Computed values

compound, symmetry, system, functional, result
trigonal AlGaInSb3, P3m1, "(11-20) face, 6.7 Å thin film", PBE+D3, conduction band minimum below the vacuum level 4.49 eV
tetragonal Al4Sr, I4/mmm, -, PET-OMat-S (machine-learned potential), V/N 22.3 Å3/atom